First-principles data

At the transition-state theory on optB88-vdW//r2SCAN+rVV10 level, the reaction [C2H3O2]* + Hf(OiPr)4 → OiPr* + [C2H3O2]Hf(OiPr)3 (Hf(OiPr)4 = tetraisopropoxohafnium) at a full inhibitor layer of acetic acid (bound by AcOH + OH* → C2H3O2* + H2O; 3.4 per nm²) on a-SiO<sub>2</sub> with a surface OH coverage of 4.1 per nm² (1.45 nm² cell, gas at 10 Pa) (remark: not checked against measurements; an unconfirmed saddle; one patch of a glass that a learned potential made; the slab has a lower form; with estimated vibrations) shows a lg(k/s⁻¹) for the reaction starting from the adsorbed state, 250 °C of 5.2.
At the r2SCAN meta-GGA level, Ti hopping between interstitial positions in WN (space group Pm-3m) shows a Bader charge on Ti in the most stable configuration of 1.81 e, a Ti magnetic moment in the lowest-energy configuration of 0.0 μ_B, a ΔV<sub>rel</sub> (ground state) of 7.8 Å^3 and a shortest Ti-N distance in the lowest-energy state of 2.07 Å.
According to harmonic transition-state theory on r2SCAN+rVV10//rev-vdW-DF2, the reaction Zn(N(CH3)2)(C2H5)* → Zn(C2H5)* + N(CH3)2* on W(110) (remark: the same calculation in rev-vdW-DF2 missed its lab check on barriers; no saddle, as the path falls straight to the products) has a log10(k<sub>1</sub>/s⁻¹), forward step, T = 200 °C of 12.6, a log10(k<sub>1</sub>/s⁻¹), forward step, T = 300 °C of 12.6, a log10(k<sub>1</sub>/s⁻¹), forward step, T = 400 °C of 12.6, a log10 of the reverse reaction rate per site in s⁻¹ at unit coverages and 300 °C of 7.8 and a log10 of the reactive sticking coefficient at 300 °C of 0.0.
At the r2SCAN+rVV10 level, wurtzite-type Al<sub>0.67</sub>Sc<sub>0.33</sub>N with boron substituted on 16.7% of the cation sites ((0001) film at +2% biaxial strain, one quasi-random Al24Sc16B8N48 cell, uniform polarization reversal through the layered hexagonal structure) shows a switched charge density along c divided by two (P<sub>s</sub>) of 88.3 μC/cm2, a mean displacement of the anion sublattice relative to the cation sublattice of 0.801 Å and a path-averaged Z* per anion of -3.05 e.
At the r2SCAN+rVV10 level, a vacancy of Se beside a vacancy of Se across the layer in free-standing monolayer GeSe (puckered) (remark: the same atoms are lower as another defect; such values missed their lab check) shows a (+1/0) donor level above the valence band of -0.01 eV, a (+1/0) donor level below the conduction band of 1.62 eV, a Fermi-level position of the +1/0 charge-state transition, with the vacuum level as zero of -5.00 eV, a (0/-1) acceptor level above the valence band of 1.28 eV, a (0/-1) acceptor level below the conduction band of 0.32 eV and a Fermi-level position of the 0/-1 charge-state transition, with the vacuum level as zero of -3.71 eV.
According to r2SCAN+rVV10//rev-vdW-DF2, COOH* → CO* + OH* on Si-terminated tetragonal WSi<sub>2</sub>(112) (remark: not checked against measurements) has a reaction energy at infinite separation of the adsorbed species of -0.71 eV.
According to HSE06 hybrid DFT, interstitial F in a stack of orthorhombic Hf0.5Zr0.5O2 between TiN(111) electrodes with 5.6 more O per nm² (2.1 Å from the electrode's outer plane at interface 2, 6.3×10¹³ per cm²) (remark: one site in one model; run without spin) has a Bader electrons gained by the electrode from the defect of -0.33 and an atoms-in-molecules (AIM) net charge on the fluorine atom of -0.81 e.
According to DFT-LDA, Pca2₁ ZrO<sub>2</sub> with 3.12% Ba on cation sites, compensated by vacancies on 1.56% of O sites ((001) film at +1% biaxial strain, one quasi-random Zr31BaO63 cell) (remark: not checked against measurements) has an a-axis lattice constant of 5.284 Å, a b-axis lattice constant of 5.067 Å and a unit-cell dimension along the c axis of 5.022 Å.
According to HSE06 hybrid DFT, Y on the Ge site (Y<sub>Ge</sub>) in α-quartz GeO<sub>2</sub> (with the pure elements as reservoirs) (remark: a hybrid suits this metal reservoir poorly; not checked against measurements) has a defect formation energy at mid-gap of -2.06 eV, a lowest-formation-energy charge state at midgap of -1 e, a formation energy in the +1 charge state with the Fermi level at the valence band maximum of -3.11 eV and a formation energy in the -1 charge state with the Fermi level at the valence band maximum of 0.87 eV.
At the ωB97X-D3(BJ) level, gaseous CoCl(OH)⁻ (triplet, anion of: chloro(hydroxo)cobalt) shows a harmonic vibrational wavenumber (mode 1 of 6, in increasing order) of 119 1/cm, a harmonic vibrational wavenumber (mode 2 of 6, in increasing order) of 131 1/cm, a harmonic vibrational wavenumber (mode 3 of 6, in increasing order) of 323 1/cm, a harmonic vibrational wavenumber (mode 4 of 6, in increasing order) of 567 1/cm, a harmonic vibrational wavenumber (mode 5 of 6, in increasing order) of 622 1/cm and a harmonic vibrational wavenumber (mode 6 of 6, in increasing order) of 3869 1/cm.
At the scalar-relativistic LDA level, a pair of neutral Mg and Fe atoms in vacuum (lowest electronic state found, spin-unrestricted) (remark: unlike r2SCAN's) shows a number of excess majority-spin electrons at a distance of 1 Å of 0.00, a number of excess majority-spin electrons at a distance of 1.1 Å of 0.00, a number of excess majority-spin electrons at a distance of 1.5 Å of 2 and a number of excess majority-spin electrons at a distance of 1.6 Å of 2.
At the r2SCAN+rVV10 level, r-TiO<sub>2</sub> (rutile phase) ((001) film strained 25% of the way to the lattice of IrO2, space group P42/mnm, the ideal rutile cell's axes a ≤ b) (remark: not checked against measurements) shows an a-axis lattice constant of 4.556 Å, a b-axis length of 4.556 Å, a length of lattice vector c of 2.962 Å and a formula unit volume V<sub>fu</sub> of 30.75 Å^3.